Computed values

- Nb$_2$VB$_2$ in P4/mbm: DFT-r2SCAN mean Bader basin volume (Nb) 13.1 Å³, mean Bader basin volume (V) 10.8 Å³, mean Bader basin volume (B) 10.8 Å³
- InNpCl5 in C2/c: r2SCAN+rVV10 nearest neighbours (Np–Cl) 2.54 Å, nearest neighbours (In–Cl) 3.15 Å
- ScHfRu$_2$ in P4/mmm: DFT-r2SCAN quadrupole coupling size (Hf) 231 MHz, highest NQR line (Hf) 49.6 MHz, field gradient Vzz (Ru) 0.66 ×10²¹ V/m², field gradient's asymmetry (Ru) 0.55, quadrupole coupling size (Ru) 7.33 MHz, highest NQR line (Ru) 2.09 MHz
- Ba$_4$SrPa$_3$O$_{12}$ in Im$\bar{3}$m: DFT-r2SCAN reflectance (450 nm) 12 %, reflectance (550 nm) 12 %, reflectance (633 nm) 12 %, reflectance (650 nm) 12 %
- La$_{10}$Sn$_3$P$_3$ in P$\bar{6}$2m: DFT-r2SCAN net magnetic moment 0.00 μB per atom
- TlCoTiS$_3$ in P2$_1$/m: DFT-r2SCAN volume 20.7 Å³ per atom
- Ca4AgGa3 in Pmm2: DFT-r2SCAN interband ε2 (0.5 eV) 49, interband ε2 (0.75 eV) 29, interband ε2 (1 eV) 29, interband ε2 (1.25 eV) 25, interband ε2 (1.5 eV) 17, interband ε2 (2 eV) 13
- PdSeBr$_3$ in C2/c: r2SCAN+rVV10 calculated band gap 1.04 eV
- K$_2$BaSn$_2$S$_4$ in C2/m: DFT-HSE06 calculated least direct gap 1.38 eV, calculated band gap with spin-orbit coupling 1.28 eV, calculated least direct gap with spin-orbit coupling 1.36 eV
- MnInTiS$_3$ in Cmcm: DFT-r2SCAN electrons per atom (filled shells, Mn 3d) 5.4, band centre from the Fermi level (filled shells, Mn 3d) -3.42 eV, electrons per atom (filled shells, In 5s) 1.6, band centre from the Fermi level (filled shells, In 5s) -4.30 eV, electrons per atom (filled shells, In 5p) 1.3, electrons per atom (filled shells, Ti 3d) 2.7
- K$_2$Ag in P6/mmm: DFT-r2SCAN resistivity times mean free path along worst axis 29.7 ×10⁻¹⁶ Ω m²
- LaRu$_2$B$_2$ in Fddd: DFT-r2SCAN resistivity times mean free path along worst axis 34.8 ×10⁻¹⁶ Ω m²
- C$_{26}$H$_{29}$HgNO$_3$ in P1: r2SCAN+rVV10 shifted to the HSE06 gap refractive index at long wavelengths 1.78, electronic permittivity 3.18, refractive index at 589 nm 1.83, birefringence at long wavelengths 0.216, birefringence at 589 nm 0.245, Abbe number 24
- MgMnIrO6 in P-31c: DFT-HSE06 sizes of the largest moments within atomic spheres (Mn) 2.63 μB, sizes of the largest moments within atomic spheres (Ir) 1.06 μB, sizes of the largest moments within atomic spheres (O) 0.19 μB
- Y$_2$Rh$_3$PdGe$_4$ in P$\bar{4}$m2: DFT-r2SCAN formation energy -0.87 eV per atom
- Sr$_3$PdIrO$_6$ in C2/c: DFT-r2SCAN shear modulus 49.5 GPa, Young's modulus 129 GPa, Poisson ratio 0.31, density 6.99 g/cm³, hydrostatic bulk modulus 110 GPa, universal anisotropy index 0.26